DFT results

HSE06 run on Sn on Ga's site with added H near the interface of amorphous Al2O3 on amorphous InGaZnO4, 0.6 Å into the amorphous InGaZnO4 from interface 1 (remark: one site in one model; shallow levels aren't counted) finished: stable charge across the gap of amorphous InGaZnO4 = 2 e
HISS run on V_O defect in the interface region of a-HfO₂ on a-InGaZnO₄, site in the amorphous HfO₂ film, 0.8 Å off interface 1, bonds to 1 gallium, 2 hafnium and 1 zinc (remark: one site in one model; shallow levels aren't counted; a nearby site is lower; a lower state of another sort isn't counted; includes a wider rearrangement of the stack; a lower structure may be missing) finished: stable charge across the gap of amorphous InGaZnO4 = 2 e
r2SCAN run on an O vacancy with added F near the interface of amorphous SiO2 on amorphous InGaZnO4 (model 2), 5.7 Å into the amorphous SiO2 from interface 2 (remark: one site in one model; shallow levels aren't counted) finished: stable charge across the gap of amorphous InGaZnO4 = 1 e